| formula | space group | theory | remark | formation energy [eV/atom] |
|---|---|---|---|---|
| BaPd2Al | Pmmn | PET-OMat-S (machine-learned potential) | - | -0.72 |
| FePb2 | Fmmm | SevenNet-l3i5 (machine-learned potential) | - | 0.33 |
| Co2AuCu | P4/mmm | TPSS | doubtful: it includes the strain energy of another functional's geometry | 0.20 |
| La3Y2Ta2O12 | Cm | HSE06 | - | -3.41 |